Hf$_{3}$Ir$_{3}$Co$_{3}$Al$_{2}$In [No. 44]
functional: BLYP
magnetic moment: 0.2 μB/atom

MnC₂O₆ [R-3], 2D sheet, thickness of 2 layers
functional: MS-B86bl
magnetic moment: 0.3 μB/atom

NpIr2Si2 [P4/nmm], (100) surface, 8.2 Å film
functional: r²SCAN
remark: not the ground state
magnetic moment: 0.8 μB/atom

Fe$_{2}$Co$_{2}$Ni$_{3}$Au$_{5}$ [No. 8]
functional: BEEF-vdW
magnetic moment: 0.9 μB/atom

Co2Ni [I4/mmm], (100) surface, 4.9 Å film
functional: DFT-LDA
magnetic moment: 1.4 μB/atom

Y8RuCu2, (110) film, about 10 Å thick (on the ordered crystal's own axes), with Gd for the outermost Y
functional: HSE
magnetic moment: 0.9 μB/atom

YMn2Si [R3m], (11-20) surface, 11.5 Å film
functional: vdW-DF2
magnetic moment: 0.2 μB/atom

FePd$_{3}$Cu (110) surface [No. 63], slab thickness = 7.6 Å
functional: MS-B86bl
magnetic moment: 0.9 μB/atom

CrSi (100) surface [No. 129], slab thickness = 10.5 Å
functional: r²SCAN
remark: doubtful
magnetic moment: 0.4 μB/atom

D03 Mg$_{3}$Tb
functional: GGA-PBEsol
magnetic moment: 1.4 μB/atom

Mg2VBr6 [C2/m], sheet, 1 layer
functional: r²SCAN
magnetic moment: 0.3 μB/atom

TaMn$_{2}$B$_{4}$ (010) surface [No. 71], slab thickness = 6.2 Å
functional: vdW-DF2
magnetic moment: 0.5 μB/atom

CoNi2Zn [R-3m]
functional: r²SCAN
magnetic moment: 0.7 μB/atom

Fe$_{3}$Al$_{2}$B$_{2}$ (110) surface [No. 65], slab thickness = 11.4 Å
functional: HISS
magnetic moment: 0.8 μB/atom

MnGeTe$_{3}$ [No. 148]
functional: mBEEF
magnetic moment: 0.8 μB/atom

PtNiF$_{2}$ (11-20) surface [No. 166], slab thickness = 8.4 Å
functional: r²SCAN
remark: doubtful
magnetic moment: 0.6 μB/atom

L12 Fe$_{3}$Ga [No. 221]
functional: r2SCAN-L
magnetic moment: 1.8 μB/atom

V$_{4}$CoRu$_{3}$ [No. 229]
functional: r2SCAN+rVV10
magnetic moment: 0.5 μB/atom

Co$_{2}$Pt$_{3}$Cu [No. 123]
functional: r²SCAN
magnetic moment: 0.8 μB/atom

NbV$_{4}$Fe$_{5}$ [No. 123]
functional: WC
magnetic moment: 0.2 μB/atom

Ni5Ge [Cmme], (110) surface, 6.0 Å film
functional: BEEF-vdW
magnetic moment: 0.2 μB/atom

FeRuZn$_{6}$ [No. 63]
functional: r²SCAN
remark: not the ground state
magnetic moment: 0.3 μB/atom

FeAl [Imma], (110) surface, 9.6 Å film
functional: GGA-PBEsol
magnetic moment: 0.9 μB/atom

LiCe$_{2}$O$_{3}$H (100) surface [No. 71], slab thickness = 8.6 Å
functional: GGA-PBEsol
magnetic moment: 0.2 μB/atom